Computed values

Compound	Symmetry	Theory	Remark	CBM effective mass [m0]
CdSbO$_2$F	P2$_1$/m, No. 11	PBEsol+D3(BJ)	doubtful	0.85
germanium carbide	P4$_2$/mnm, No. 136	PBEsol	doubtful	0.37
Sr$_5$Ta$_4$O$_{15}$	P$\bar{3}$m1, No. 164	PBEsol	-	0.73
Ca$_3$Hf$_2$SnN$_6$	C2/m, No. 12	vdW-DF	-	0.44